Q: What does HISS give for an O vacancy with added N near the interface of nitrided SiO2 on the polar faces of 4H-SiC (nitrided SiO$_2$/4H-SiC(0001) Si-face interface 1, 0.9 Å into the amorphous SiO$_2$) (remark: one site in one model; shallow levels aren't counted; its rebonding leaves an atom further out short of a bond)?
A: The most stable defect charge state at the valence-band edge of 4H-SiC is 1 e and the stable charge q for a Fermi energy at the 4H-SiC conduction-band edge is -1 e.

Q: What does DFT (r2SCAN) give for a near-interface carbon interstitial in Al$_2$O$_3$/4H-SiC(0001) (d = 5.4 Å into 4H-SiC, interface 2, 4H-SiC (000$\bar{1}$) (C face)/Al$_2$O$_3$, q = +2: bonded to 1 C + 2 Si, q = -2: bonded to 4 Si) (remark: one site in one model; shallow levels aren't counted; the defect moves or rebonds away from this site; its depth differs with its charge)?
A: The most stable defect charge state at the valence-band edge of 4H-SiC is 2 e and the stable charge q for a Fermi energy at the 4H-SiC conduction-band edge is -2 e.